Computed values

* Sb2TeSe2 (space group R-3m, #166): r2SCAN's bands fitted to HSE06's (with spin-orbit coupling) E_CBM − E_VBM of the bands used (HSE06+SOC) 0.19 eV
* NdVO4 (space group I41/amd): r²SCAN phononic thermal conductivity κph parallel to the crystallographic a axis at 300 K from the BTE at the r2SCAN level 8.33 W/(m·K), b-axis lattice thermal conductivity at 300 K from the Boltzmann transport equation with r2SCAN 8.33 W/(m·K), c-axis κ_lat at 300 K from first-principles Boltzmann transport (r²SCAN) 11.03 W/(m·K), phonon MFP at 50% of cumulative κL at 300 K from the Boltzmann transport equation with r2SCAN 45.7 nm, average lattice thermal conductivity κL at 300 K without isotope scattering (Boltzmann transport equation, r2SCAN) 9.30 W/(m·K), four-phonon contribution to the total scattering rate of heat-carrying phonons at 300 K (BTE, r2SCAN) 7.0 %
* V2NbS (space group Cmcm, #63): r²SCAN shear modulus μ 100 GPa, Young's modulus E 258 GPa
* CuN3 (space group I4_1/amd, #141): r2SCAN+rVV10 volume 11 A^3/atom